Simulation summary

RPBE gives Mg (Fm-3m) an incompressibility of 30 GPa. As measured, Mg (hcp, P63/mmc) has a bulk modulus of 35.4 GPa (polycrystal).

HSE06@PBE predicts that Zr2GeSiO8 (I-4) (uniaxially strained by -2.4% along [110]) has a theoretical direct band gap of 6.271 eV.

DFT (LDA) predicts that half-Heusler TiCoAs (F-43m) (at 2.5 GPa) has a theoretical direct band gap of 2.118 eV.

vdW-DF predicts that Ga4P2AsSb (Cm) has a theoretical Eg of 0.0 eV.

DFT (PBEsol) gives KLaZr2O6 (potassium lanthanum zirconium oxide) (I-42m) (biaxially strained by +1.5% in the (100) plane) a mh* (harmonic average over directions) of 1.323 m_e, a strain energy of 5.372 meV per atom and a mean in-plane stress σ∥ (positive = tensile) of 4.237 GPa.

DFT (PBEsol) gives TaVC (tantalum vanadium carbide) (P3m1) a c-axis resistivity scaling figure of merit (ρ0λ) of 23.60 10⁻¹⁶ Ω m².

DFT (PBEsol) gives AlInN2 (P4/mmm) a polycrystalline shear modulus in the Voigt-Reuss-Hill approximation of 136.7 GPa, a modulus of elasticity (Hill average) of 337.6 GPa, an elastic tensor component C11 of 422.3 GPa, an elastic tensor component C12 of 65.02 GPa and an elastic tensor component C13 of 148.4 GPa.

DFT (PBEsol) gives SrZrCo4Ge4 (strontium zirconium cobalt germanide) (C2/m) (biaxially strained by +2.25% in the (010) plane) a maximum first-shell bond length around germanium of 2.643 angstrom and an εzz (z normal to the (010) plane) of -2.051 %.